First-principles data

[PBEsol] ScTi2Pb (space group #63): volume per atom = 20.4 Å³ per atom